First-principles data

* Mg4Ir10CoNiB4 (P4/m), -2.4% biaxial strain in the (001) plane: DFT (PBEsol) lattice parameter along the a axis 9.091 Å, unit-cell edge length c 2.938 Å, crystallographic density Dx 14.91 g/cm^3, avg. NN distance rNN 2.257 Å, shortest Co–neighbor distance in the first coordination shell 2.508 Å, d_max from Co to its first coordination shell 2.508 Å
* TiWSe₃Te, freestanding sheet: DFT (PBE) (remark: doubtful) vacuum work function 5.45 eV
* W₂SO₉ (Cmmm, no. 65): SevenNet-0 (machine-learned potential) bulk modulus B0 175 GPa
* Co₃ScC (Pm3̄m, no. 221): DFT-LDA formation energy per atom -0.41 eV/atom
* ordered MoSe₀.₅S₁.₅, freestanding sheet, uniaxial strain of -1.6% parallel to the shortest primitive vector: DFT (PBEsol) lattice parameter along the a axis 6.235 Å, b 11.02 Å, avg. NN distance rNN 2.403 Å, vertical distance between the top and bottom atoms 3.453 Å, shortest Se–neighbor distance in the first coordination shell 2.509 Å, d_max from Se to its first coordination shell 2.523 Å
* AuCrF4 (P21/m): PBE+U maximum atom-resolved spin moment 3.000 μB
* GaLiCs₂Cl₆ (P4/mmm, no. 123): DFT (PBEsol) formation energy per atom -1.65 eV/atom
* 19H-SiC: DFT (PBE) computed band gap 1.96 eV [measured: SiC (phase not stated): band gap 3.23 eV (one of several polytypes)]